formula, space group, system, theory, remark, result
Co6PdNi (11-20) surface, P3m1, thickness t = 5.0 Å, PBEsol, -, net magnetic moment 1.5 μB/atom
CaCu3, R-3m, "substitutional hafnium impurity at the calcium site, on 1 of 8 sublattice sites", r2SCAN, -, substitution energy 1.3 eV
tellurium trioxide (10-10) surface, R-3c, thickness t = 7.2 Å, r2SCAN, -, ionization energy 8.5 eV
SrMg2Au4Al, R-3m, -, HSE06, -, density of states within about 0.2 eV of the Fermi level 0.350 states/eV per atom
tantalum diarsenide, C2/m, "neutral phosphorus interstitial defect, 36-site supercell", HSE06, -, computed gap between filled and empty levels 0.000 eV
Ba2CdPoO6, Fm-3m, "substitutional nitrogen impurity at the oxygen site, on 1 of 24 sublattice sites", r²SCAN+rVV10, -, substitution energy 5.2 eV
TlGaSe2, I4/mcm, "(100) surface, 11.9 Å film", WC, -, computed smallest direct gap 0.656 eV
Pb4S2SeTe, R-3m, -, HSE06, -, computed smallest direct gap 0.934 eV
TiGa3O6, R3, -, optB88-vdW, -, net magnetic moment 0.1 μB/atom
RhAsP (010) surface, P2_1/c, thickness t = 11.8 Å, PBEsol, -, surface energy 1.6 J/m2
Y5Co2Pt, Fmmm, "neutral vacant platinum site, 32-atom supercell, referenced to the pure elements", LDA, doubtful: it includes the strain energy of another functional's geometry, formation energy 3.8 eV
TiRh4Al5, P4/mmm, "(110) surface, 4.2 Å film", PET-OMAD-S (machine-learned potential), -, surface energy 1.9 J/m2
Nb6WPd, I4/mmm, "substitutional molybdenum impurity at the niobium site (next to 12 Nb, 1 Pd and 1 W), on 1 of 24 sublattice sites", r²SCAN+SOC, -, density of states within about 0.4 eV of the Fermi level 0.809 states/eV per atom
Lu4Zr3O12, P-1, "substitutional hafnium impurity at the zirconium site (site 2 of 2), on 1 of 6 sublattice sites", HSE06, -, computed widest gap near the Fermi level 5.892 eV; computed gap between filled and empty levels 5.892 eV
Rb2PtTe2 (100) surface, Immm, thickness t = 4.0 Å, HISS+SOC, doubtful: it includes the strain energy of another functional's geometry, surface energy 0.5 J/m2
HfTa4C5, I4/m, "(110) surface, 10.0 Å film", PBEsol, -, density of states within about 0.2 eV of the Fermi level 0.371 states/eV per atom